r2SCAN+rVV10 run on a-SiO2 in the dried state (surface concentration of free OH: 1.4/nm²) with Si sites that are strained and exposed, reaction HfCl4 → HfCl3* + Cl* (opening one of the surface's Si-O bonds), 1.45 nm² supercell (remark: one patch of a glass that a learned potential made; the slab has a lower form) finished: Bader charge of the reacting Si atom at the transition state = 3.30 e, Bader charge of the reacting O atom at the transition state = -1.50 e, Bader charge of the reacting Hf atom at the transition state = 2.52 e, Bader charge of the reacting Cl atom at the transition state = -0.68 e